Task: estimate the WC result for ZnAu [#166].
Answer: density of states within about 0.4 eV of the Fermi energy 0.296 states/eV per atom

Task: estimate the PBEsol result for InAuSb2 [P3m1].
Answer: density of states within about 0.4 eV of the Fermi energy 0.558 states/eV per atom

Task: estimate the PBEsol result for a neutral boron monovacancy in BC<sub>2</sub>As [#25] (32-atom simulation cell, +1% equibiaxial strain parallel to (100)).
Answer: density of states within about 0.4 eV of the Fermi energy 0.114 states/eV per atom

Task: estimate the r2SCAN result for Zr substituting for Sc in ScCu2N2Cl [P-6m2] (1 in 4).
Answer: density of states within about 0.4 eV of the Fermi energy 0.743 states/eV per atom

Task: estimate the r2SCAN+D3(BJ) result for chlorine incorporated on the tellurium sublattice (site 2 of 6) in InSb<sub>3</sub>Te<sub>6</sub> [#160] (1 out of 24) (remark: doubtful).
Answer: density of states within about 0.4 eV of the Fermi energy 0.176 states/eV per atom

Q: What does r2SCAN+rVV10 give for arsenic incorporated on the silicon sublattice (next to 1 Ni, 5 Pt and 2 Si) in Pt<sub>3</sub>NiSi<sub>4</sub> [#6] (6.25% As-doped)?
A: The density of states within about 0.4 eV of the Fermi energy is 0.276 states/eV per atom.

Q: What does r2SCAN+D3(BJ)-ATM give for tantalum incorporated on the tungsten sublattice (site 1 of 4) in W<sub>7</sub>Ti [#65] (3.57% Ta-doped)?
A: The density of states within about 0.4 eV of the Fermi energy is 0.548 states/eV per atom.

Task: estimate the optB86b-vdW result for a neutral Ti-on-S antisite (next to 3 Ti) in TiPtS4 [P-3m1] (24-atom cell).
Answer: density of states within about 0.4 eV of the Fermi energy 0.567 states/eV per atom

Task: estimate the rev-vdW-DF2 result for Ag5CuSn2 [Pm].
Answer: density of states within about 0.4 eV of the Fermi energy 0.263 states/eV per atom

Q: What does PW91 give for AlNbN<sub>2</sub> [#164] (at a (0001) biaxial strain of +2.4%, indices referred to the ordered structure's axes)?
A: The density of states within about 0.4 eV of the Fermi energy is 0.282 states/eV per atom.

Q: What does PBE+rVV10L give for Sc<sub>2</sub>PCl<sub>3</sub> [#123] (remark: doubtful)?
A: The density of states within about 0.4 eV of the Fermi energy is 0.292 states/eV per atom.

Task: estimate the PBE result for C15 NbCo2 [Fd-3m].
Answer: density of states within about 0.4 eV of the Fermi energy 1.591 states/eV per atom, spin polarization near E<sub>F</sub> -5.32 % and highest spin magnetic moment among all atomic sites 0.218 μB